monoclinic ZrO$_{2}$ (P2$_{1}$/c, no. 14), fourfold O site by DFT-HSE06 → distance between O and its 2 nearest Zr neighbours 2.16 Å, O–Zr bond-stretching force constant (2 nearest Zr neighbours) 3.3 eV/Å², interatomic distance r(O–Zr) to the 3rd closest Zr atom 2.25 Å, spring constant for stretching between oxygen and the 3rd closest zirconium atom 1.0 eV/Å², O–Zr distance (4th nearest Zr atom) 2.26 Å, O–Zr stretching force constant for the 4th nearest Zr atom -0.5 eV/Å²
the gas-phase protolysis AlH(CH3)Cl + H2 → AlH2Cl + CH4 by PBE0-D3(BJ)//ωB97X-D3(BJ) → ΔH$_{r}$(T = 298 K) -8.0 kJ/mol
oxygen-modified germanium (100) (starting surface: clean, p(2×2) asymmetric dimers, amount added: 0.8 atoms/nm²), recoil ejection of O from the surface, kick along the outward normal to the O atom, which has 2 O-Ge bonds to the surface and is outermost, 1.28 nm² cell at 0 K by r2SCAN molecular dynamics (remark: this method missed its lab check on differences between elements' cohesive energies) → recoil energy at the ejection threshold 6.73 eV, ratio of threshold recoil energy to frozen-atom removal energy 1.10
amorphous oxide with a metal composition of In:Ga:Zn = 2:1:3, Zn atom (with a share of the trapped electrons; neighbours O at 1.92, 2.03 and 2.11 Å; nearest metal In at 2.49 Å; 4.28 Å from the defect) at interstitial H (charge -1; as a hydroxyl; nearest metals In at 2.3 Å, In at 2.5 Å, Zn at 2.5 Å, Zn at 2.6 Å and Zn at 2.7 Å) by DFT-r2SCAN (remark: such values missed their lab check; a learned potential made the glass; metals trap two of the electrons, and in HSE06 such forms are almost never as stable as charge +1) → QCC C_Q for Zn-67 -25.6 MHz, η$_{Q}$ 0.44
rhombohedral perovskite AlLaO$_{3}$, nitrogen-vacancy pair (NO–VAl), charge +2, C1 symmetry, local vibrational mode: the highest of 3 found about its light atoms by DFT-r2SCAN (remark: its lab check passed, but had no case like this) → harmonic frequency ω 1262 cm^-1, ν̃_harm (¹⁴N → ¹⁵N at the defect's N) 1241 cm^-1
amorphous oxide with a metal composition of In:Ga:Zn = 4:1:1, 15 non-hydroxyl O atoms (those within 4 Å of the defect) at two interstitial H from a split H2 (charge 0; as one H on metal and a hydroxyl; the metals nearest to either H are In at 1.8 Å, In at 2.6 Å, In at 2.6 Å, In at 2.6 Å and In at 2.7 Å) by DFT-r2SCAN (remark: not checked against measurements; a learned potential made the glass) → average initial-state O 1s core-level binding energy shift relative to the same atoms in the defect-free structure -0.10 eV
the aqueous conversion of [Ce(C6H15NO3)(H2O)5]³⁺ (capped square antiprismatic, doublet, ligand bound by 3 alcohol OH and 1 amine N, protonated at coordinated alcohol O ×3) to [Ce(C6H15NO3)(H2O)4]³⁺ (dodecahedral, doublet, ligand bound by 3 alcohol OH and 1 amine N, protonated at coordinated alcohol O ×3), balanced by liquid water; ligand, in any protonation state: triethanolamine by PBE0-D3(BJ)/SMD//B3LYP-D4 with no outer waters (remark: not checked against measurements) → change in standard Gibbs free energy at 25 °C -5.0 kJ/mol
4H-SiC (P6$_{3}$mc, no. 186), scandium substitutional on silicon adjacent to a vanadium substitutional on silicon, 4H polytype, charge +1, spin 1/2, on the quasi-cubic site of Si and the quasi-cubic site of Si, about C1 symmetry, nucleus: C with 4 Si at 1.88 to 1.90 Å, 2.81 Å from the atom with the most spin, the higher in isotropic coupling's size of 2 such by DD-PBE0 on HSE06 geometries → isotropic HFCC for ¹³C 12.9 MHz, anisotropic ¹³C HFC A$_{aniso}$ (A∥ = A$_{iso}$ + 2A_aniso) 8.64 MHz, spin density integrated over the atom's Voronoi cell 0.077 electrons
the gas-phase dissociative ionization e⁻ + TeCl(NEt2) → TeCl + NEt2⁺ (rearranged) + 2 e⁻ by ωB97M-V//ωB97X-D3(BJ) (remark: not checked against measurements) → thermochemical threshold at 0 K 7.00 eV
the reaction RhCl(CO)2* → Rh(CO)2* + Cl* on Rh(211) precovered with 11.2 H per nm², 1.07 nm² cell by r2SCAN+rVV10//rev-vdW-DF2 (remark: the same calculation in rev-vdW-DF2 missed its lab check on clean surfaces' barriers; the barrier may be too high, as the path starts above the reactants' lowest state; any barrier to entering the layer is left out; the slab's lower magnetic state isn't used) → transition-state level on the energy profile, with the gas-phase reactant as zero -3.80 eV
single Mg atom adsorbed on Al(110) by RPBE (remark: the same calculation in r2SCAN+rVV10 missed its lab check on metal adatoms) → adatom binding energy relative to the free atom (negative = bound) -1.332 eV
HfSe$_{2}$/In$_{2}$S$_{3}$ heterobilayer with polar α-In$_{2}$Se$_{3}$-type In$_{2}$S$_{3}$, 1×1 on 1×1 cells, the polar layer strained to fit, as the polar layer's dipole switches from away from HfSe2 to toward it by optB86b-vdW (remark: not checked against measurements; rough, as the gap is nearly or fully closed) → change in the electrostatic potential jump across the slab (upper minus lower vacuum) 2.858 V